diffusion of Sn along the Rh(111)–α-quartz SiO₂(0001) coincidence boundary, SiO₂ being O-terminated, 13:4 lattice match, 13.9° rotation, strains of -1.5% and -1.5% in SiO₂ by DFT (r2SCAN) (remark: this method missed its lab check; an idealized interface) => Q = E_f + E_m along [1̄01] (E_f = 0 if no defect must form) 2.55 eV, Q = E_f + E_m along [12̄1] (E_f = 0 if no defect must form) 2.55 eV
W migration along the hcp Ru (112̄1)[11̄00] symmetric tilt GB by RPBE (remark: the same calculation in r2SCAN missed its lab check) => Q = E_f + E_m along [11̄00] (E_f = 0 if no defect must form) 3.05 eV, Q = E_f + E_m along [112̄6̄] (E_f = 0 if no defect must form) 3.05 eV, change in diffusion activation energy from bulk to boundary (direction of lowest activation energy) -1.85 eV, difference between grain-boundary and bulk activation energies plus segregation energy (lowest-barrier direction) -2.00 eV
Pt diffusion in Cu (bulk) by DFT-PBEsol (remark: the same calculation in r2SCAN missed its lab check) => total activation energy for diffusion 2.43 eV
B diffusion along the Σ17 (530)[001] symmetric tilt grain boundary in bcc Mo by RPBE (remark: the same calculation in r2SCAN missed its lab check) => Q = E_f + E_m along [001] (E_f = 0 if no defect must form) 2.37 eV, Q = E_f + E_m along [35̄0] (E_f = 0 if no defect must form) 2.44 eV, change in diffusion activation energy from bulk to boundary (direction of lowest activation energy) 1.17 eV, difference between grain-boundary and bulk activation energies plus segregation energy (lowest-barrier direction) -1.79 eV
Hf diffusion along the coincidence interface of Ir(111) with Ti-terminated TiN(111), matched at 16:13 surface cells, rotated by 13.9°, TiN strained by 0.8% and 0.8% by RPBE (remark: the same calculation in r2SCAN missed its lab check; an idealized interface; metastable, as the host can rebuild around the defect) => Q = E_f + E_m along [1̄01] (E_f = 0 if no defect must form) 3.38 eV, Q = E_f + E_m along [12̄1] (E_f = 0 if no defect must form) 3.38 eV, change in diffusion activation energy from bulk to boundary (direction of lowest activation energy) -0.53 eV, difference between grain-boundary and bulk activation energies plus segregation energy (lowest-barrier direction) -0.51 eV
Th diffusion in Ir (bulk) by r²SCAN+rVV10 (remark: the same calculation in r2SCAN missed its lab check) => total activation energy for diffusion 3.25 eV
H diffusion along the coincidence interface of Ir(111) with Ta-terminated WC-type TaN(0001), matched at 16:13 surface cells, rotated by 13.9°, TaN strained by 2.7% and 2.7% by DFT (r2SCAN) (remark: this method missed its lab check; an idealized interface) => Q = E_f + E_m along [1̄01] (E_f = 0 if no defect must form) 1.25 eV, Q = E_f + E_m along [12̄1] (E_f = 0 if no defect must form) 1.25 eV, change in diffusion activation energy from bulk to boundary (direction of lowest activation energy) 0.94 eV, difference between grain-boundary and bulk activation energies plus segregation energy (lowest-barrier direction) -0.38 eV
F diffusion along the coincident-site Rh(111)/Si₃N₄(0001) heterointerface (β-Si₃N₄), 25:3 lattice match, 30° rotation, strains of 2% and 2% in Si₃N₄ by DFT (r2SCAN) (remark: this method missed its lab check; an idealized interface; metastable, as the host can rebuild around the defect) => Q = E_f + E_m along [1̄01] (E_f = 0 if no defect must form) 2.18 eV, Q = E_f + E_m along [12̄1] (E_f = 0 if no defect must form) 2.18 eV, change in diffusion activation energy from bulk to boundary (direction of lowest activation energy) -0.28 eV, difference between grain-boundary and bulk activation energies plus segregation energy (lowest-barrier direction) -3.55 eV
C diffusion along the coincidence interface between Ru (0001) and the N-terminated (111) face of TiN, 16:13 lattice match, 13.9° rotation, strains of 0.3% and 0.3% in TiN by DFT-PBEsol (remark: the same calculation in r2SCAN missed its lab check; an idealized interface) => Q = E_f + E_m along [21̄1̄0] (E_f = 0 if no defect must form) 1.39 eV, Q = E_f + E_m along [011̄0] (E_f = 0 if no defect must form) 1.39 eV, change in diffusion activation energy from bulk to boundary (direction of lowest activation energy) -0.19 eV, difference between grain-boundary and bulk activation energies plus segregation energy (lowest-barrier direction) -0.60 eV
Ta diffusion in bulk fcc Rh by RPBE (remark: the same calculation in r2SCAN missed its lab check) => total activation energy for diffusion 3.45 eV
Cu diffusion along the Σ11 (113)[1-10] symmetric tilt grain boundary in fcc Al by DFT (r2SCAN) (remark: this method missed its lab check) => Q = E_f + E_m along [11̄0] (E_f = 0 if no defect must form) 1.07 eV, Q = E_f + E_m along [332̄] (E_f = 0 if no defect must form) 1.35 eV, change in diffusion activation energy from bulk to boundary (direction of lowest activation energy) -0.31 eV, difference between grain-boundary and bulk activation energies plus segregation energy (lowest-barrier direction) -0.36 eV
F diffusion along the Σ5 (210)[001] symmetric tilt grain boundary in bcc W by DFT-PBEsol (remark: the same calculation in r2SCAN missed its lab check) => Q = E_f + E_m along [001] (E_f = 0 if no defect must form) 0.78 eV, Q = E_f + E_m along [12̄0] (E_f = 0 if no defect must form) 2.26 eV, change in diffusion activation energy from bulk to boundary (direction of lowest activation energy) -0.26 eV, difference between grain-boundary and bulk activation energies plus segregation energy (lowest-barrier direction) -3.43 eV
diffusive transport of phosphorus along the Rh(111)/TiN(111) coincidence interface (TiN terminated by N), 16:13 lattice match, 13.9° rotation, strains of -0.4% and -0.4% in TiN by DFT (r2SCAN) (remark: this method missed its lab check; an idealized interface) => Q = E_f + E_m along [1̄01] (E_f = 0 if no defect must form) 1.25 eV, Q = E_f + E_m along [12̄1] (E_f = 0 if no defect must form) 1.25 eV, change in diffusion activation energy from bulk to boundary (direction of lowest activation energy) -0.82 eV, difference between grain-boundary and bulk activation energies plus segregation energy (lowest-barrier direction) -1.84 eV
Mg diffusion along the coincidence interface of Cu(111) with N-terminated WC-type TaN(0001), matched at 4:3 surface cells, rotated by 30°, TaN strained by -0.6% and -0.6% by RPBE (remark: the same calculation in r2SCAN missed its lab check; an idealized interface) => Q = E_f + E_m along [1̄01] (E_f = 0 if no defect must form) 0.88 eV, Q = E_f + E_m along [12̄1] (E_f = 0 if no defect must form) 0.88 eV, change in diffusion activation energy from bulk to boundary (direction of lowest activation energy) -0.66 eV, difference between grain-boundary and bulk activation energies plus segregation energy (lowest-barrier direction) -1.77 eV
Cl diffusion along the coincidence interface of Cu(111) with O-terminated α-quartz SiO2(0001), matched at 4:1 surface cells, rotated by 0°, SiO2 strained by 2.8% and 2.8% by DFT-PBEsol (remark: the same calculation in r2SCAN missed its lab check; an idealized interface) => Q = E_f + E_m along [1̄01] (E_f = 0 if no defect must form) 1.67 eV, Q = E_f + E_m along [12̄1] (E_f = 0 if no defect must form) 1.67 eV
C diffusion along the coincidence interface of Ru(0001) with N-terminated wurtzite AlN(000-1), 4:3 lattice match, 30° rotation, strains of 0.5% and 0.5% in AlN by DFT (r2SCAN) (remark: this method missed its lab check; an idealized interface) => Q = E_f + E_m along [21̄1̄0] (E_f = 0 if no defect must form) 1.55 eV, Q = E_f + E_m along [011̄0] (E_f = 0 if no defect must form) 1.55 eV, change in diffusion activation energy from bulk to boundary (direction of lowest activation energy) 0.09 eV, difference between grain-boundary and bulk activation energies plus segregation energy (lowest-barrier direction) -0.63 eV
Ta diffusion along the coincident-site Mo(110)/Si₃N₄(0001) heterointerface (β-Si₃N₄), 15:2 lattice match, 19.5° rotation, strains of 3.6% and 1.5% in Si₃N₄ by DFT-PBEsol (remark: the same calculation in r2SCAN missed its lab check; an idealized interface) => Q = E_f + E_m along [1̄11] (E_f = 0 if no defect must form) 4.00 eV, Q = E_f + E_m along [11̄2] (E_f = 0 if no defect must form) 4.00 eV, change in diffusion activation energy from bulk to boundary (direction of lowest activation energy) -0.30 eV, difference between grain-boundary and bulk activation energies plus segregation energy (lowest-barrier direction) -0.64 eV
H diffusion along the coincidence interface of Rh(111) with N-terminated wurtzite AlN(000-1), 4:3 lattice match, 30° rotation, strains of -0.1% and -0.1% in AlN by DFT-PBEsol (remark: the same calculation in r2SCAN missed its lab check; an idealized interface) => Q = E_f + E_m along [1̄01] (E_f = 0 if no defect must form) 0.30 eV, Q = E_f + E_m along [12̄1] (E_f = 0 if no defect must form) 0.30 eV, change in diffusion activation energy from bulk to boundary (direction of lowest activation energy) -0.18 eV, difference between grain-boundary and bulk activation energies plus segregation energy (lowest-barrier direction) -0.12 eV
Si diffusion along the coincidence interface between W (110) and the N-terminated (111) face of TiN, 14:13 lattice match, 0.8° rotation, strains of 0.8% and -2.2% in TiN by RPBE (remark: the same calculation in r2SCAN missed its lab check; an idealized interface) => Q = E_f + E_m along [1̄11] (E_f = 0 if no defect must form) 2.94 eV, Q = E_f + E_m along [11̄2] (E_f = 0 if no defect must form) 2.94 eV, change in diffusion activation energy from bulk to boundary (direction of lowest activation energy) -1.75 eV, difference between grain-boundary and bulk activation energies plus segregation energy (lowest-barrier direction) -2.15 eV
Si self-diffusion in bulk diamond-cubic Si, Q = 0 by DFT-PBEsol (remark: not checked against measurements; not relaxed in its magnetic state) => total activation energy for diffusion 3.58 eV
Al diffusion along the coincidence interface of Ru(0001) with Si-terminated 3C-SiC(111), 4:3 lattice match, 30° rotation, strains of 1.4% and 1.4% in SiC by DFT (r2SCAN) (remark: this method missed its lab check; an idealized interface) => Q = E_f + E_m along [21̄1̄0] (E_f = 0 if no defect must form) 3.80 eV, Q = E_f + E_m along [011̄0] (E_f = 0 if no defect must form) 3.80 eV
O diffusion along the Σ11 (113)[1-10] symmetric tilt grain boundary in fcc Ag by RPBE (remark: the same calculation in r2SCAN missed its lab check) => Q = E_f + E_m along [11̄0] (E_f = 0 if no defect must form) 0.58 eV, Q = E_f + E_m along [332̄] (E_f = 0 if no defect must form) 0.60 eV, change in diffusion activation energy from bulk to boundary (direction of lowest activation energy) 0.22 eV, difference between grain-boundary and bulk activation energies plus segregation energy (lowest-barrier direction) -0.18 eV
F diffusion along the coincidence interface of Cu(111) with β-Si3N4(0001), matched at 9:1 surface cells, rotated by 0°, Si3N4 strained by -0.3% and -0.3% by DFT-PBEsol (remark: the same calculation in r2SCAN missed its lab check; an idealized interface) => Q = E_f + E_m along [1̄01] (E_f = 0 if no defect must form) 2.02 eV, Q = E_f + E_m along [12̄1] (E_f = 0 if no defect must form) 2.02 eV, change in diffusion activation energy from bulk to boundary (direction of lowest activation energy) 0.81 eV, difference between grain-boundary and bulk activation energies plus segregation energy (lowest-barrier direction) -1.40 eV
Sn diffusion along the coincidence interface between Mo (110) and the Ti-terminated (111) face of TiN, 14:13 lattice match, 0.8° rotation, strains of 0.2% and -2.7% in TiN by DFT-PBEsol (remark: the same calculation in r2SCAN missed its lab check; an idealized interface) => Q = E_f + E_m along [1̄11] (E_f = 0 if no defect must form) 3.88 eV, Q = E_f + E_m along [11̄2] (E_f = 0 if no defect must form) 3.88 eV, change in diffusion activation energy from bulk to boundary (direction of lowest activation energy) -0.11 eV, difference between grain-boundary and bulk activation energies plus segregation energy (lowest-barrier direction) -0.86 eV